Within r²SCAN, Ta2Rh2Pt (space group C2/m) is found to have a reflectance at 450 nm of 55 %, a reflectance at 550 nm of 56 %, a reflectance at 633 nm of 57 % and a reflectance at 650 nm of 57 %.
Within r²SCAN, LaPtCu4 (space group P-6m2) is found to have a reflectance at 450 nm of 51 %, a reflectance at 550 nm of 51 %, a reflectance at 633 nm of 57 % and a reflectance at 650 nm of 58 %.
Within r²SCAN, Sc5IrAu4 (space group P4/mmm) is found to have a reflectance at 450 nm of 27 %, a reflectance at 550 nm of 32 %, a reflectance at 633 nm of 51 % and a reflectance at 650 nm of 54 %.
Rh2FeSn (space group Fm-3m) was studied in r²SCAN, where its reflectance at 450 nm equals 52 %, its reflectance at 550 nm equals 52 %, its reflectance at 633 nm equals 55 % and its reflectance at 650 nm equals 55 %.
ScPd6Ga (space group Cmmm) was studied in r²SCAN, where its reflectance at 450 nm equals 59 %, its reflectance at 550 nm equals 56 %, its reflectance at 633 nm equals 57 % and its reflectance at 650 nm equals 57 %.
Within r²SCAN, BaSrCuSi3 (space group Fmmm) is found to have a reflectance at 450 nm of 40 %, a reflectance at 550 nm of 40 %, a reflectance at 633 nm of 35 % and a reflectance at 650 nm of 35 %.
Sr2LaSe3 (space group P-3m1) was studied in r2SCAN+rVV10, where its reflectance at 450 nm equals 13 %, its reflectance at 550 nm equals 7 %, its reflectance at 633 nm equals 16 % and its reflectance at 650 nm equals 17 %.
Mg2Pd5Te (space group Pbam) was studied in r²SCAN, where its reflectance at 450 nm equals 53 %, its reflectance at 550 nm equals 60 %, its reflectance at 633 nm equals 60 % and its reflectance at 650 nm equals 60 %.